DFT results

Task: estimate the SevenNet-l3i5 (machine-learned potential) result for TiSiC<sub>2</sub> in R3m, no. 160 (+1% isotropic strain within the (0001) plane).
Answer: energy relative to the unstrained cell 2.455 meV/atom and mean in-plane stress, positive in tension 3.331 GPa

Q: What does TPSS give for Si in Ia-3, no. 206 (-1.5% [001] uniaxial strain)?
A: The energy relative to the unstrained cell is 2.049 meV/atom and the uniaxial stress, positive in tension is -2.229 GPa.